LaO2 (#2), at 300 K by DFT (r2SCAN) → percent 4-phonon contribution to τ⁻¹ of heat-carrying phonons 14, Wigner coherence term as a percentage of total κL 8
LaP5O14 (#14), at 300 K by DFT (r2SCAN) → percent 4-phonon contribution to τ⁻¹ of heat-carrying phonons 9, Wigner coherence term as a percentage of total κL 38
Cs3(B12H12)Cl (#166), at 300 K by DFT (r2SCAN) → percent 4-phonon contribution to τ⁻¹ of heat-carrying phonons 16, Wigner coherence term as a percentage of total κL 14
Sr2GaNbO6 (I4/m), at 300 K by DFT (r2SCAN) → percent 4-phonon contribution to τ⁻¹ of heat-carrying phonons 14, Wigner coherence term as a percentage of total κL 20
Na2CN2 (#12), at 300 K by DFT (r2SCAN) → percent 4-phonon contribution to τ⁻¹ of heat-carrying phonons 21, Wigner coherence term as a percentage of total κL 4
CaMg2(PO4)2 (#147), at 600 K by DFT (r2SCAN) → percent 4-phonon contribution to τ⁻¹ of heat-carrying phonons 20, Wigner coherence term as a percentage of total κL 28
Sc2(SeO3)3 (#176), at 300 K by DFT (r2SCAN) → percent 4-phonon contribution to τ⁻¹ of heat-carrying phonons 16, Wigner coherence term as a percentage of total κL 19
Mn4P6N12S (#217), at 300 K by DFT (r2SCAN) → percent 4-phonon contribution to τ⁻¹ of heat-carrying phonons 3, Wigner coherence term as a percentage of total κL 1
Na3WO4Cl (#129), at 300 K by DFT (r2SCAN) → percent 4-phonon contribution to τ⁻¹ of heat-carrying phonons 19, Wigner coherence term as a percentage of total κL 23
GaAsO4 (#20), at 300 K by DFT (r2SCAN) → percent 4-phonon contribution to τ⁻¹ of heat-carrying phonons 6, Wigner coherence term as a percentage of total κL 4
KGaP4O12 (#12), at 300 K by DFT (r2SCAN) → percent 4-phonon contribution to τ⁻¹ of heat-carrying phonons 14, Wigner coherence term as a percentage of total κL 26
CaMg3(CO3)4 (#155), at 300 K by DFT (r2SCAN) → percent 4-phonon contribution to τ⁻¹ of heat-carrying phonons 19, Wigner coherence term as a percentage of total κL 13
Ba2PbB6O12 (#167), at 300 K by DFT (r2SCAN) → percent 4-phonon contribution to τ⁻¹ of heat-carrying phonons 9, Wigner coherence term as a percentage of total κL 22
Zn4P6N12S (#217), at 600 K by DFT (r2SCAN) → percent 4-phonon contribution to τ⁻¹ of heat-carrying phonons 8, Wigner coherence term as a percentage of total κL 4